Simulation summary

[PET-MAD-S 1.6 (machine-learned potential)] W3GeSi5 (space group Fmm2), neutral vacancy on the tungsten sublattice (next to 3 Ge and 7 Si), 27-atom supercell, elemental reference states: defect formation enthalpy ΔHf = 2.7 eV
[DFT-PBEsol] ordered Mg0.5Hg0.25Zn0.25O (space group P4/mmm), neutral vacancy on the oxygen sublattice (next to 2 Hg and 4 Mg), 32-atom supercell, elemental reference states: defect formation enthalpy ΔHf = 1.3 eV
[DFT-PBEsol] YPtSb (space group F-43m), neutral Pt vacancy, 24-atom cell, from the pure elements: defect formation enthalpy ΔHf = 1.6 eV
[DFT-PBEsol] copper (space group Fm-3m), neutral hydrogen at an interstitial site, 27-atom supercell, elemental reference states: defect formation enthalpy ΔHf = 0.3 eV
[DFT-PBE] ordered WSi0.5Ge0.5 (space group Pmm2), neutral vacancy on the tungsten sublattice (next to 2 Ge and 4 Si), 32-atom supercell, elemental reference states: defect formation enthalpy ΔHf = 1.9 eV
[DFT (LDA)] ordered SnSTe0.5Se0.5 (space group P3m1), neutral vacancy on the tin sublattice (site 4 of 4), 36-atom supercell, elemental reference states (remark: doubtful: it includes the strain energy of another functional's geometry): defect formation enthalpy ΔHf = 1.1 eV
[DFT-r2SCAN] ordered Sc0.5In0.5N (space group P-1), neutral vacancy on the scandium sublattice (site 2 of 2), 24-atom supercell, elemental reference states: defect formation enthalpy ΔHf = 9.8 eV
[DFT-PBEsol] boron nitride (space group Cmc21), neutral vacancy on the boron sublattice, 32-atom supercell at +1% equibiaxial strain parallel to (11-20), N-rich growth conditions: defect formation enthalpy ΔHf = 5.4 eV
[DFT-r2SCAN] Al6C3N2 (space group R-3m), neutral vacancy on the carbon sublattice (4-fold site), 33-atom supercell, elemental reference states (remark: doubtful: it includes the strain energy of another functional's geometry): defect formation enthalpy ΔHf = 3.0 eV
[DFT-PBEsol] Ga5AlAs6 (space group P3m1), neutral interstitial aluminum, 36-atom supercell, elemental reference states (remark: doubtful): defect formation enthalpy ΔHf = 2.2 eV
[DFT-PBE] CdZnO2 (space group P3m1), neutral Zn vacancy (site 2 of 2), 32-atom cell, from the pure elements: defect formation enthalpy ΔHf = 5.0 eV
[PW91] LaMn2Ge2 (space group I4/mmm), neutral vacancy on the germanium sublattice, 25-atom supercell, elemental reference states (remark: doubtful: it includes the strain energy of another functional's geometry): defect formation enthalpy ΔHf = 3.0 eV